At the r2SCAN+rVV10 level, Pca2_1 Hf0.5Zr0.5O2:La with 6.25% La on the cation sublattice and 1.56% compensating plus 3.12% uncompensated V_O on the O sublattice (zero stress, one Hf15Zr15La2O61 special quasirandom structure (SQS)) shows a mass per unit volume of 8.096 g/cc and an effective frequency of the polar phonons of 302 1/cm.
According to r2SCAN+rVV10, wz-GaN:Mg,Zr with 16.7% Mg and 16.7% Zr as percentages of all cation sites ((0001) growth plane, -2% biaxial strain, disorder represented by a single quasi-random Ga32Mg8Zr8N48 supercell) has a mass per unit volume of 5.561 g/cc, an effective polar phonon frequency perpendicular to c of 545 1/cm and a c-axis effective polar phonon wavenumber of 486 1/cm.
According to r2SCAN+rVV10, monoclinic ZrO2, space group P21/c, doped with boron (6.25% of cation sites) and containing 1.56% compensating oxygen vacancies (zero stress, one Zr30B2O63 special quasirandom structure (SQS)) has a mass per unit volume of 5.571 g/cc and an effective frequency of the polar phonons of 358 1/cm.
According to rev-vdW-DF2, solid Al(CH2tBu)2(acac) (CH2tBu has SMILES CC(C)(C)[CH2-]) (molecular crystal, space group P-1, 2 formula units per primitive cell, hypothetical packing copied from the In analogue) has a volumetric mass density of 1.079 g/cc.
According to r2SCAN+rVV10, monoclinic (P21/c) Hf0.5Zr0.5O2 with Ce on 6.25% of the cation sites (clamped to the polar phase's (001) plane at -1% biaxial strain, in its own lowest orientation, one quasi-random Hf15Zr15Ce2O64 cell) has a mass per unit volume of 8.048 g/cc and an effective frequency of the polar phonons of 350 1/cm.
According to r2SCAN+rVV10, wurtzite AlN doped with 16.7% In on the cation sites ((0001) growth plane, -3% biaxial strain, disorder represented by a single quasi-random Al40In8N48 supercell) has a mass per unit volume of 4.344 g/cc, an effective polar phonon frequency perpendicular to c of 674 1/cm and a c-axis effective polar phonon wavenumber of 625 1/cm.
At the r2SCAN+rVV10 level, tetragonal (P42/nmc) ZrO2 with Y on 6.25% of the cation sites, compensating vacancies on 1.56% of the O sites and uncompensated vacancies on 1.56% of the O sites (stress-free, one quasi-random Zr30Y2O62 cell) shows a mass per unit volume of 6.027 g/cc and an effective frequency of the polar phonons of 234 1/cm.
At the r2SCAN+rVV10 level, wurtzite Al0.75Sc0.25N with Y on 8.33% of the cation sites ((0001) film at 0% biaxial strain, one quasi-random Al32Sc12Y4N48 cell) shows a mass per unit volume of 3.579 g/cc, an effective polar phonon frequency perpendicular to c of 593 1/cm and a c-axis effective polar phonon wavenumber of 476 1/cm.
According to DFT-PBEsol, randomly placed Rh atoms on Al sites in AlRh (Pm-3m) (c = 11.8/100 per lattice site, or 24% relative to Al sites only) (remark: a cell changed shape, which a film might not allow) has a mass per unit volume of 9.17 g/cc and a ΔV/V_0 vs. the defect-free crystal with equal site count (uncertainty ≥ 0.5 percentage points) of 2.0 %.
At the r2SCAN+rVV10 level, the polar Pca2₁ phase of ZrO2 with 3.12 cat.% Sc and 3.12 cat.% Nb (zero stress, one Zr30ScNbO64 special quasirandom structure (SQS)) shows a mass per unit volume of 5.991 g/cc and an effective frequency of the polar phonons of 305 1/cm.
According to r2SCAN+rVV10, P42/nmc-phase Hf0.5Zr0.5O2 whose cation sites are 6.25% Gd and whose O sites are 1.56% vacant, the vacancies compensating the dopant (epitaxial constraint: polar phase (111), biaxial strain +3%, orientation of lowest energy for this phase, 1 SQS, Hf15Zr15Gd2O63) (remark: the tetragonal cell is distorted, and is tetragonal only on average) has a mass per unit volume of 8.051 g/cc and an effective frequency of the polar phonons of 246 1/cm.
At the r2SCAN+rVV10 level, wz-AlN:Mg,Mo with 37.5% Mg and 12.5% Mo as percentages of all cation sites (zero stress, one Al24Mg18Mo6N48 special quasirandom structure (SQS)) (remark: an electronic state is unsure) shows a mass per unit volume of 3.497 g/cc.
According to DFT-PBEsol, randomly placed interstitial N atoms in Co (P6_3/mmc) (3.1 for every 100 sites of the host lattice, starting from ferromagnetic order) has a mass per unit volume of 9.36 g/cc and a ΔV/V_0 vs. the defect-free crystal with equal site count (uncertainty ≥ 0.5 percentage points) of 1.9 %.
According to RPBE on rescaled r2SCAN cells, amorphous TaB2 (without spin) (remark: not checked against measurements; a learned potential made the glass) has a specific mass of 11.00 g/cc.
At the r2SCAN+rVV10 level, P42/nmc-phase Hf0.5Zr0.5O2 whose cation sites are 6.25% Sc and whose O sites are 1.56% vacant, the vacancies compensating the dopant (epitaxial constraint: polar phase (001), biaxial strain -1%, orientation of lowest energy for this phase, 1 SQS, Hf15Zr15Sc2O63) shows a mass per unit volume of 8.120 g/cc and an effective frequency of the polar phonons of 201 1/cm.
According to r2SCAN+rVV10, polar orthorhombic ZrO2 with Ge substituting for 6.25% of the cations ((111) growth plane, -2% biaxial strain, disorder represented by a single quasi-random Zr30Ge2O64 supercell) has a mass per unit volume of 6.120 g/cc and an effective frequency of the polar phonons of 287 1/cm.
According to DFT-PBEsol, randomly placed Al vacancies in AlTi (P4/mmm) (c = 2.9/100 per lattice site, or 6% relative to Al sites only) has a mass per unit volume of 3.89 g/cc and a ΔV/V_0 vs. the defect-free crystal with equal site count (uncertainty ≥ 0.5 percentage points) of -0.9 %.
At the r2SCAN+rVV10 level, ZrO2:La (Pca2₁, 6.25% cation-site substitution, 1.56% of O sites vacant for charge balance) ((001) growth plane, +2% biaxial strain, disorder represented by a single quasi-random Zr30La2O63 supercell) shows a mass per unit volume of 5.872 g/cc and an effective frequency of the polar phonons of 272 1/cm.
At the r2SCAN+rVV10 level, monoclinic HfO2, space group P21/c, doped with gadolinium (6.25% of cation sites) and containing 1.56% compensating oxygen vacancies (epitaxial constraint: polar phase (111), biaxial strain +2%, orientation of lowest energy for this phase, 1 SQS, Hf30Gd2O63) shows a mass per unit volume of 10.289 g/cc and an effective frequency of the polar phonons of 336 1/cm.
At the DFT-PBEsol level, randomly placed Pt atoms on Al sites in Pt2Al3 (P-3m1) (6.0 per 100 lattice sites, or 10% of the Al sites) shows a mass per unit volume of 10.8 g/cc and a ΔV/V_0 vs. the defect-free crystal with equal site count (uncertainty ≥ 0.5 percentage points) of 0.8 %.
According to rev-vdW-DF2, solid Zr(C6H8B)(C7H7) (C6H8B has SMILES CB1C=C[CH-]C=C1, C7H7 has SMILES C1=CC=C[CH-]C=C1) (molecular crystal, space group 61 (Pbca), unit cell of 8 formula units) has a volumetric mass density of 1.656 g/cc, a shortest lattice parameter of 8.116 Å, a second-shortest cell length of 12.345 Å and a longest unit-cell edge of 21.888 Å.
According to r2SCAN+rVV10, wz-GaN:Zn,Hf with 4.17% Zn and 4.17% Hf as percentages of all cation sites (zero stress, one Ga44Zn2Hf2N48 special quasirandom structure (SQS)) has a mass per unit volume of 6.372 g/cc, an effective polar phonon frequency perpendicular to c of 548 1/cm and a c-axis effective polar phonon wavenumber of 520 1/cm.
According to r2SCAN+rVV10, tetragonal (P42/nmc) Hf0.5Zr0.5O2 with Sr on 3.12% of the cation sites and compensating vacancies on 1.56% of the O sites (clamped to the polar phase's (001) plane at +1% biaxial strain, in its own lowest orientation, one quasi-random Zr16Hf15SrO63 cell) (remark: the tetragonal cell is distorted, and is tetragonal only on average) has a mass per unit volume of 7.893 g/cc and an effective frequency of the polar phonons of 225 1/cm.
According to r2SCAN+rVV10, monoclinic (P21/c) ZrO2 where Y and Sc occupy 3.12% and 3.12% of the cation sites and compensating vacancies occupy 1.56% of the O sites (zero stress, one Zr30YScO63 special quasirandom structure (SQS)) has a mass per unit volume of 5.720 g/cc and an effective frequency of the polar phonons of 347 1/cm.